SnPt2S2Se4 (C2), two-dimensional (2D) nanosheet, 1L nanosheet
functional: r2SCAN+D3(BJ)
electron affinity χ: 4.33 eV

KNa3Te2O6 (P-3)
functional: r2SCAN
CBM effective mass: 1.46 m0

intermetallic RhCo (R-3m), (11-20) surface, 5.2 Å thick film
functional: PBEsol
mean NN distance: 2.454 Å
distance between the top and bottom atomic planes of the slab: 3.861 Å
shortest interatomic distance d_min: 2.422 Å

La2Hf3CN4 (R-3m)
functional: PBEsol
formation energy from the elements: -1.62 eV/atom

YSbI6 (R3), sheet, 2 layers
functional: HSE06@PBE
electron affinity χ: 3.21 eV

tin hafnium oxide SnHf3O8 (P2)
functional: SevenNet-l3i5 (machine-learned potential)
formation energy from the elements: -3.05 eV/atom

Al2SSe (P-6m2)
functional: LDA+SOC
formation energy from the elements: -0.81 eV/atom

Hf3ZrC4 (Cmmm), neutral C vacancy (next to 4 Hf and 2 Zr), 32-atom cell, from the pure elements
functional: vdW-DF-C09
remark: doubtful: it includes the strain energy of another functional's geometry
defect formation enthalpy ΔH_f: 1.59 eV

SnSi3CGe3 (Cm)
functional: PBEsol
remark: doubtful
Debye characteristic temperature from elastic data: 435.8 K

Ga2Al3As3Sb2 (Cm), neutral Sb vacancy (next to 4 Al), 30-atom cell
functional: PBE0
remark: doubtful
net spin magnetic moment per cell: 0.000 Bohr magnetons
largest single-site spin moment (m_max): 0.001 Bohr magnetons

2H-ZnSe, antimony at the selenium position, +2% biaxial strain in the (0001) plane, 1/18 doping
functional: PBEsol
remark: doubtful
net spin magnetic moment per cell: 0.245 Bohr magnetons
largest single-site spin moment (m_max): 0.049 Bohr magnetons

BaScGeSi, (010) slab, with a thickness of about 8 Å, orientation given in the ordered crystal's own axes
functional: PBE
calculated E_gap: 0.00 eV

L12 Cu3Pt, (1 1 1) surface, 4.2 Å thick film
functional: WC
calculated E_gap: 0.00 eV
experimental value: bulk Cu3Pt (ordered L1_2, Pm-3m): band gap = 0 eV (metallic, no gap)

intermetallic Y3Ag2AuMg3 (Amm2)
functional: PBEsol
remark: doubtful: the cell and its end members may not have kept one structure
enthalpy of mixing ΔH_mix from the P-62m end members YAgMg and YAuMg: 0.501 meV atom⁻¹

barium calcium titanium oxide Ba3CaTi4O12 (Im-3m)
functional: rigid-ion Morse (force field)
isotropic shear modulus μ (Hill approximation): 86.45 GPa
modulus of elasticity (Hill average): 220.9 GPa
largest normal-mode wavenumber at the simulation cell's Brillouin-zone center: 712.6 1/cm

MnP-type PdSi (Pnma), neutral Si-on-Pd antisite, 32-atom cell
functional: PBEsol
mean outward relaxation of the nearest neighbours around the defect: 0.014 Å
maximum atomic displacement in the host lattice: 0.131 Å

TiSiC2 (P63mc), (11-20) surface, 4.9 Å thick film
functional: PBE
ionisation energy: 4.35 eV

LiAuCuIn (F-43m), neutral In-on-Au antisite, 32-atom cell
functional: PBEsol
near-Fermi-level density of states (DOS, window half-width ≈ 0.4 eV): 0.269 states/eV per atom

hafnium zirconium oxide HfZrO4 (P21/m), nitrogen at the oxygen position (site 4 of 4), x_N = 6.25%
functional: PBEsol
net spin magnetic moment per cell: 0.999 Bohr magnetons
largest single-site spin moment (m_max): 0.421 Bohr magnetons

titanium tantalum niobium carbide TiTa2NbC4 (R3m), neutral vacancy on the carbon sublattice (next to 6 Ta), 32-atom cell, chemical potentials of the pure elements
functional: MACE-MPA-0 (machine-learned potential)
defect formation enthalpy ΔH_f: 0.43 eV

Al4B2As3Sb3 (P3m1)
functional: PBE
calculated energy gap between occupied and unoccupied states: 0.000 eV

hafnium titanium silicide HfTiSi (Cmcm), (0 0 1) surface, 8.6 Å thick film
functional: PBEsol
mean NN distance: 2.645 Å
distance between the top and bottom atomic planes of the slab: 6.322 Å
shortest interatomic distance d_min: 2.595 Å

tantalum tungsten oxide TaWO4 (Cmmm), neutral vacancy on the tungsten sublattice, 24-atom cell, chemical potentials of the pure elements
functional: PBEsol
defect formation enthalpy ΔH_f: 0.69 eV

GeSi5C5Sn (R3), indium at the silicon position (site 2 of 3), 1 out of 10
functional: LDA
remark: doubtful: it includes the strain energy of another functional's geometry
substitution energy E_sub: 3.50 eV

intermetallic FeCo2 (P-6m2), (11-20) surface, 6.1 Å thick film
functional: PBEsol
magnetic moment: 2.03 μB per atom

NbWTi2O8 (Pm), neutral Ti vacancy (site 1 of 2), 24-atom cell
functional: r2SCAN
near-Fermi-level density of states (DOS, window half-width ≈ 0.4 eV): 0.143 states/eV per atom

Ge5Si3 (R3m), neutral vacancy on the silicon sublattice (site 3 of 3), Si-rich case, periodic cell with 32 atoms
functional: PBEsol
remark: doubtful
defect formation enthalpy ΔH_f: 2.17 eV

TaW3GeSi7 (Cm), neutral vacancy on the silicon sublattice (site 6 of 7), 36-atom cell, chemical potentials of the pure elements
functional: PBE
defect formation enthalpy ΔH_f: 2.76 eV

titanium tantalum niobium carbide TiTaNbC3 (Imm2), (0 1 0) surface, 4.4 Å thick film
functional: MACE-MPA-0 (machine-learned potential)
γ_surf: 2.05 J m⁻²

Mg6Sb3As (R-3m)
functional: PET-OMat-S (machine-learned potential)
isotropic shear modulus μ (Hill approximation): 21.25 GPa
modulus of elasticity (Hill average): 54.05 GPa
elastic tensor component C11: 66.55 GPa
elastic tensor component C12: 26.22 GPa
elastic tensor component C13: 21.67 GPa
elastic tensor component C33: 84.06 GPa

titanium tungsten nitride TiWN (P3m1), molybdenum at the tungsten position, 1 out of 9
functional: PBEsol
near-Fermi-level density of states (DOS, window half-width ≈ 0.4 eV): 0.429 states/eV per atom

MgSiO3 (C2/m), (100) surface, 12.6 Å film
functional: PBE+D4
electron affinity χ: 3.25 eV